1. hexagonal ReFeGe [No. 194], at the lattice parameters of MnFeGe: PBEsol+DMFT long-time d-shell moment in the paramagnet (maximum over sites) 0.894 μB, largest unscreened (instantaneous) d-shell local moment 1.938 μB, quasiparticle mass enhancement factor m*/m_b 1.681